We ran r2SCAN + spin-orbit coupling on normal spinel Mg2TiO4 (Fd-3m) and found that its VB spin splitting is 0.00 meV, its k-linear spin-splitting coefficient of the valence band is 0.00 eV Å, its conduction-band spin splitting is 0.00 meV and its k-linear conduction-band spin-splitting coefficient is 0.00 eV Å.
We ran r2SCAN on Al1 In3 P4 (P-43m) and found that its ∂E_g/∂p is 89.7 meV/GPa, its calculated volume deformation potential of the band gap a_V is -6.61 eV, its calculated dE_g^dir/d ln V is -6.61 eV and its bulk modulus of elasticity is 73.7 GPa.
We ran r2SCAN on Hf3 Ni2 Zr1 (Cmcm) and found that its orbital-resolved DOS at E_F for Hf 5d (eV⁻¹ per Hf atom) is 0.79, its orbital-resolved DOS at E_F for Zr 4d (eV⁻¹ per Zr atom) is 0.70 and its orbital-resolved DOS at E_F for Ni 3d (eV⁻¹ per Ni atom) is 0.31.
When Bi2 O6 Pt1 Sr1 (R3) is calculated with r2SCAN, the electron effective mass m* is 0.96 m_0.
When Sc4CBiSb (Cmcm) is calculated with r2SCAN, the main component V_zz of the EFG tensor at Sb is -5.51 ×10²¹ V/m², the η_Q(Sb) is 0.07, the size of the Sb NMR quadrupolar coupling C_Q is 72.4 MHz and the highest nuclear quadrupole resonance frequency of antimony is 21.7 MHz.
When C6H6BClO2 (P21/c) is calculated with r2SCAN+rVV10, the electron DOS effective mass is 3.8 m_0, the CB effective density of states at 300 K is 1.9e+20 cm^-3, the energy separation to the next conduction band is 0.03 eV, the hole effective mass is 13 m_0, the hole DOS effective mass is 9.6 m_0 and the 300 K effective density of valence-band states N_V is 7.5e+20 cm^-3.
We ran r2SCAN+rVV10 on C9H12Cl2N4 (P-1) and found that its shear elastic modulus is 4.7 GPa, its Young's modulus is 12.7 GPa, its lateral contraction ratio ν is 0.35, its density is 1.55 g/cm³, its bulk modulus of elasticity is 13.4 GPa and its universal elastic anisotropy index is 2.6.
When double perovskite LiLa2NbO6 is calculated with r2SCAN, the b-axis electron effective mass is 1.6 m_0, the electron effective mass along a direction 11° from the reciprocal axis c* is 3.4 m_0 and the electron effective mass at 11° from the a axis is 5.7 m_0.
We ran r2SCAN on Ca6Cu2Sn (Immm) and found that its resistivity–mean free path product along the worst axis is 54.8 ×10⁻¹⁶ Ω m².
We ran r2SCAN+rVV10 on K2Au2UTe4 (C2/m) and found that its net magnetization is 0.0 μB/atom.
We ran r2SCAN on Ti3Sn (Pmmn) and found that its 400–700 nm absorption cross section per volume of a sphere in water in the small-particle limit is 14 μm²/μm³ and its 700–1350 nm absorption cross section per volume of a sphere in water in the small-particle limit is 4.6 μm²/μm³.
We ran r2SCAN on Cu1 Mg15 (P-6m2) and found that its number of electrons in occupied 3d states per Cu atom is 9.9 and its centroid of the occupied Cu 3d PDOS (E_F = 0) is -2.84 eV.
When F6 K2 Li1 V1 (Fm-3m) is calculated with r2SCAN+U, the electron DOS effective mass is 8.5 m_0, the CB effective density of states at 300 K is 6.2e+20 cm^-3, the energy difference from the first conduction band to the next with the same spin is 2.21 eV, the separation between the spin-up and spin-down conduction band minima is 1.24 eV, the hole effective mass is 14 m_0 and the hole DOS effective mass is 12 m_0.
We ran r2SCAN on TaMo5 (C2/m) and found that its C46 is 0.7 GPa.
When Ag3Ga8Al2 (C2/m) is calculated with r2SCAN, the calculated E_g is 0.0 eV.
When Al1 Si3 Ti2 (Amm2) is calculated with r2SCAN, the ε_2 at 3 eV excluding the intraband (Drude) term is 17 and the ε_2 at 5 eV excluding the intraband (Drude) term is 20.